Computed values

At the EAM (force field) level, Cu₂NiAg (space group F4̄3m) shows a lowest zone-centre optic mode frequency (negative when imaginary) of 158.6 cm-1.
At the revPBE level, Ge₇Si (space group Amm2) (+6.75% shear, axes [001] and [100]) shows a lowest zone-centre optic mode frequency (negative when imaginary) of 58.53 cm-1.